First-principles data

Within r²SCAN+rVV10, C12H14N2O [P21] is found to have an elastic constant (C46) of 1.0 GPa.
Within DFT-r2SCAN, MgNiRhSb [F-43m] is found to have an elastic constant (C11) of 158 GPa, an elastic constant (C12) of 137 GPa and an elastic constant (C44) of 71.2 GPa.
LaYAsSe [R3m, No. 160] was studied in r²SCAN+rVV10, where its elastic constant (C11) equals 137 GPa, its elastic constant (C12) equals 39.8 GPa, its elastic constant (C13) equals 58.2 GPa, its elastic constant (C33) equals 117 GPa, its elastic constant (C44) equals 65.7 GPa and its elastic constant (C14) equals 24.3 GPa.
Zr6RuTe2 [P-62m] was studied in DFT-r2SCAN, where its elastic constant (C11) equals 195 GPa, its elastic constant (C12) equals 88.1 GPa, its elastic constant (C13) equals 83.4 GPa, its elastic constant (C33) equals 192 GPa and its elastic constant (C44) equals 71.6 GPa.
Ba3AlP3 [Pnma] was studied in r²SCAN+rVV10, where its elastic constant (C44) equals 26.7 GPa, its elastic constant (C55) equals 23.3 GPa and its elastic constant (C66) equals 18.4 GPa.
Within DFT-r2SCAN, TaFeP [Pnma] is found to have an elastic constant (C44) of 182 GPa, an elastic constant (C55) of 168 GPa and an elastic constant (C66) of 172 GPa.
Within r²SCAN+rVV10, C8H24F6N7NiP [P-1] is found to have an elastic constant (C44) of 8.0 GPa, an elastic constant (C55) of 13.4 GPa, an elastic constant (C66) of 9.4 GPa, an elastic constant (C14) of -1.1 GPa, an elastic constant (C15) of 0.6 GPa and an elastic constant (C16) of 0.5 GPa.
Within DFT-r2SCAN, Nb2PdSn [P21/m, No. 11] is found to have an elastic constant (C44) of 33.2 GPa, an elastic constant (C55) of 50.3 GPa, an elastic constant (C66) of 55.6 GPa, an elastic constant (C15) of 12.0 GPa, an elastic constant (C25) of 11.4 GPa and an elastic constant (C35) of 25.8 GPa.
SrCuScS3 [P21/m, No. 11] was studied in DFT-r2SCAN, where its elastic constant (C44) equals 37.1 GPa, its elastic constant (C55) equals 35.3 GPa, its elastic constant (C66) equals 49.3 GPa, its elastic constant (C15) equals -7.1 GPa, its elastic constant (C25) equals -0.5 GPa and its elastic constant (C35) equals 4.7 GPa.
ScCoNiP2 [I-4m2, No. 119] was studied in DFT-r2SCAN, where its elastic constant (C11) equals 290 GPa, its elastic constant (C12) equals 70.3 GPa, its elastic constant (C13) equals 130 GPa, its elastic constant (C33) equals 293 GPa, its elastic constant (C44) equals 106 GPa and its elastic constant (C66) equals 79.7 GPa.
Bi2In4S9 [P21/m, No. 11] was studied in r²SCAN+rVV10, where its elastic constant (C11) equals 66.3 GPa, its elastic constant (C12) equals 25.3 GPa, its elastic constant (C13) equals 13.5 GPa, its elastic constant (C22) equals 97.0 GPa, its elastic constant (C23) equals 33.7 GPa and its elastic constant (C33) equals 55.0 GPa.
Within DFT-r2SCAN, Ca2La2N3 [C2/m, No. 12] is found to have an elastic constant (C11) of 152 GPa, an elastic constant (C12) of 46.4 GPa, an elastic constant (C13) of 33.2 GPa, an elastic constant (C22) of 162 GPa, an elastic constant (C23) of 38.2 GPa and an elastic constant (C33) of 129 GPa.
Within DFT-r2SCAN, Sr2Ag [C2/m] is found to have an elastic constant (C44) of 12.3 GPa, an elastic constant (C55) of 10.9 GPa, an elastic constant (C66) of 9.6 GPa, an elastic constant (C15) of 0.6 GPa, an elastic constant (C25) of 0.3 GPa and an elastic constant (C35) of 5.5 GPa.
Within DFT-r2SCAN, Sc2ZrNi4Ge4 [Immm] is found to have an elastic constant (C44) of 86.0 GPa, an elastic constant (C55) of 84.6 GPa and an elastic constant (C66) of 97.4 GPa.
CsIn3F10 [Pmma, No. 51] was studied in DFT-r2SCAN, where its elastic constant (C44) equals 30.9 GPa, its elastic constant (C55) equals 20.7 GPa and its elastic constant (C66) equals 15.3 GPa.
Within r²SCAN+rVV10, C5H8CuO5 [P21/c, No. 14] is found to have an elastic constant (C11) of 25.9 GPa, an elastic constant (C12) of 10.7 GPa, an elastic constant (C13) of 14.1 GPa, an elastic constant (C22) of 75.6 GPa, an elastic constant (C23) of 25.5 GPa and an elastic constant (C33) of 48.9 GPa.
Within DFT-r2SCAN, Sc2CuSi [Amm2, No. 38] is found to have an elastic constant (C44) of 53.3 GPa, an elastic constant (C55) of 75.5 GPa and an elastic constant (C66) of 84.0 GPa.
Within r²SCAN+U, SrCa7Mn6Ti2O23 [P1, No. 1] is found to have an elastic constant (C11) of 297 GPa, an elastic constant (C12) of 121 GPa, an elastic constant (C13) of 107 GPa, an elastic constant (C22) of 271 GPa, an elastic constant (C23) of 131 GPa and an elastic constant (C33) of 242 GPa.
Pd4Zn3Si [I4/mmm] was studied in DFT-r2SCAN, where its elastic constant (C11) equals 235 GPa, its elastic constant (C12) equals 108 GPa, its elastic constant (C13) equals 160 GPa, its elastic constant (C33) equals 166 GPa, its elastic constant (C44) equals 76.5 GPa and its elastic constant (C66) equals 9.7 GPa.
alpha-LiAlO2 [R-3m] was studied in DFT-r2SCAN, where its elastic constant (C11) equals 441 GPa, its elastic constant (C12) equals 92.9 GPa, its elastic constant (C13) equals 29.5 GPa, its elastic constant (C33) equals 274 GPa, its elastic constant (C44) equals 69.9 GPa and its elastic constant (C14) equals -28.1 GPa.
Ca2PdN [Cmcm, No. 63] was studied in DFT-r2SCAN, where its elastic constant (C11) equals 98.2 GPa, its elastic constant (C12) equals 40.5 GPa, its elastic constant (C13) equals 41.5 GPa, its elastic constant (C22) equals 97.6 GPa, its elastic constant (C23) equals 37.1 GPa and its elastic constant (C33) equals 130 GPa.
MgPdPtZn [F-43m] was studied in DFT-r2SCAN (remark: elastically unstable), where its elastic constant (C11) equals 111 GPa, its elastic constant (C12) equals 164 GPa and its elastic constant (C44) equals 83.1 GPa.
Within DFT-r2SCAN, BaV2O6 [P21/c, No. 14] is found to have an elastic constant (C44) of 55.3 GPa, an elastic constant (C55) of 27.1 GPa, an elastic constant (C66) of 65.0 GPa, an elastic constant (C15) of 8.2 GPa, an elastic constant (C25) of -11.0 GPa and an elastic constant (C35) of -10.9 GPa.
Within DFT-r2SCAN, ScMgAu2Ga2 [P-3m1, No. 164] is found to have an elastic constant (C11) of 207 GPa, an elastic constant (C12) of 94.9 GPa, an elastic constant (C13) of 42.6 GPa, an elastic constant (C33) of 113 GPa, an elastic constant (C44) of 22.6 GPa and an elastic constant (C14) of -4.0 GPa.
InS [C2/m, No. 12] was studied in r²SCAN+rVV10, where its elastic constant (C11) equals 147 GPa, its elastic constant (C12) equals 38.9 GPa, its elastic constant (C13) equals 35.5 GPa, its elastic constant (C22) equals 89.8 GPa, its elastic constant (C23) equals 17.4 GPa and its elastic constant (C33) equals 28.0 GPa.
Within DFT-r2SCAN, Sm3OsO7 [Cmcm, No. 63] is found to have an elastic constant (C44) of 67.0 GPa, an elastic constant (C55) of 97.9 GPa and an elastic constant (C66) of 85.4 GPa.
CeHf3O8 [P1] was studied in DFT-r2SCAN, where its elastic constant (C11) equals 388 GPa, its elastic constant (C12) equals 138 GPa, its elastic constant (C13) equals 144 GPa, its elastic constant (C22) equals 375 GPa, its elastic constant (C23) equals 116 GPa and its elastic constant (C33) equals 346 GPa.
NaPuW2O8 [I-4, No. 82] was studied in DFT-r2SCAN, where its elastic constant (C16) equals 19.6 GPa.
HfSe5 [Cmcm] was studied in r²SCAN+rVV10, where its elastic constant (C44) equals 2.2 GPa, its elastic constant (C55) equals 41.9 GPa and its elastic constant (C66) equals 6.5 GPa.
FeAs2O6 [C2/m, No. 12] was studied in r²SCAN+U, where its elastic constant (C46) equals 9.6 GPa.
Within r²SCAN+rVV10, Sr3Al2P4 [Pnnm, No. 58] is found to have an elastic constant (C44) of 54.6 GPa, an elastic constant (C55) of 39.4 GPa and an elastic constant (C66) of 32.3 GPa.
Within DFT-r2SCAN, Na5Sm4Si4O16F [I-4, No. 82] is found to have an elastic constant (C16) of -2.4 GPa.